r2SCAN + transition-state theory with r2SCAN vibrations gives AlAu [P2₁/m, monoclinic] (0.2 at.% excess Au, monoclinic angle β = 92°) (remark: this method missed its lab check on diffusion in compounds; a lower path may exist) a Arrhenius activation energy at 300 °C of the net-transport (not tracer) diffusivity of Au (across (001)) of 1.15 eV, a log10 of the net-transport (not tracer) diffusivity of Au in cm²/s at 100 °C (across (001)) of -20.3, a log10 of the net-transport (not tracer) diffusivity of Au in cm²/s at 300 °C (across (001)) of -14.7, a log10 of the net-transport (not tracer) diffusivity of Au in cm²/s at 400 °C (across (001)) of -13.3, an Arrhenius prefactor of the gold net-transport diffusion coefficient perpendicular to (001) of 2e-05 cm²/s and an activation volume of the net-transport (not tracer) diffusivity of Au (across (001)) of 0.78 atomic volumes.